At the r²SCAN level, rhombohedral ZnScAlO$_{4}$ (space group R3m, #160) shows a density of 4.42 g/cm³. According to r²SCAN, HgMo$_{6}$S$_{8}$ Chevrel phase has a formation energy of -0.75 eV/atom.